Calculated properties

At the HSE12s level, tetragonal LaCrCl2F4 (No. 139) ((001)-plane biaxial strain: +1%) shows a maximum site-projected spin moment of 2.901 μB.

At the SevenNet-l3i5 (machine-learned potential) level, C40 CrSi2 (No. 180) shows a lowest ω_opt(Γ) (< 0 if imaginary) of 121.2 cm-1.

According to hybrid DFT (HSE06), ZnGeO3 ilmenite (+1.5% [0001]/[1-100] shear strain) has a theoretical minimum direct band gap of 4.598 eV, an E_strain of 0.258 meV/atom and a shear component of the stress tensor of 0.456 GPa.

According to DFT-PBEsol, Pb2Ge3C (Cm) (at 4 GPa) has an average volume per atom of 22 Å³/atom.

According to hybrid DFT (HSE06), tetragonal tantalum iridium ruthenium germanide Ta2Ir5RuGe4 (No. 139) ((001)-plane biaxial strain: +2.4%) has an average volume per atom of 15 Å³/atom.

At the DFT (r2SCAN) level, K2BaPtO4 (I-4m2) (+1% biaxial strain in the (001) plane) shows a lattice parameter a of 6.363 Å, a unit-cell edge length c of 6.950 Å, a D_calc of 5.601 g/cc, an average nearest-neighbor distance of 2.245 Å, a shortest K nearest-neighbour distance of 2.565 Å and a maximum first-shell bond length around potassium of 2.860 Å.

At the DFT-PBEsol level, orthorhombic Mo4Cu3 intermetallic (No. 69) (+3.6% strain applied along the [001] axis) shows a theoretical Eg of 0.0 eV.

At the hybrid DFT (HSE06) level, β-SnSe (Cmcm) (+1.5% biaxial strain in the (001) plane) shows a me* of 0.19 mₑ.